Calculated properties

Formula	Method	Remark	log10 of the first-order rate coefficient at the high-pressure limit, in s⁻¹, at 200 °C	log10 of the first-order rate coefficient at the high-pressure limit, in s⁻¹, at 300 °C	log10 of the first-order rate coefficient at the high-pressure limit, in s⁻¹, at 400 °C
gas-phase reaction Zn(NiPr2)2 → ZnH(NiPr2) + iPrN=CMe2	transition-state theory on PBE0-D3(BJ)	not checked against measurements	-5.6	-2.3	0.1
gas-phase reaction Te(OEt)2 → TeH(OEt) + MeCHO	transition-state theory on PBE0-D3(BJ)	not checked against measurements	-5.8	-2.4	0.0